Simulation summary

rock-salt magnesium sulfide (Fm-3m, No. 225) by LDA → electronic permittivity 5.59 [experimental value: electronic permittivity 5.11 (rock-salt)]
alpha-copper(I) azide by B3LYP → electronic permittivity 2.55
orthorhombic perovskite lanthanum gallate by RPBE → electronic permittivity 5.07
magnesium thiogallate (MgGa₂S₄) (C2/c, No. 15), on the r2SCAN structure by r2SCAN with independent particles and HSE06's gap → electronic permittivity 5.21
Ag2Mo2O7 (P-1) by PBE (remark: it relaxed far from the starting structure) → electronic permittivity 5.85
ilmenite NiTiO3 (R-3) by PBEsol+U (remark: on the crystal relaxed again in that, with a U of 6.2 eV on Ni) → electronic permittivity 5.96
Ba₉O₃₀SrTi₁₀ (P4, No. 75) by r2SCAN+D3 → electronic permittivity 5.55
lanthanum phosphate (LaPO₄) (P2₁/c, No. 14) by LDA → electronic permittivity 3.64
scheelite-type potassium periodate by r2SCANh → electronic permittivity 2.56
BaNd2ZnO5 (I4/mcm) by r²SCAN → electronic permittivity 4.44
Cs₂O₁₂TeW₃ (P6₃, No. 173), on the r2SCAN+rVV10 structure by r²SCAN → electronic permittivity 4.19
B₂BaCuO₅ (C2, No. 5) by LDA → electronic permittivity 4.46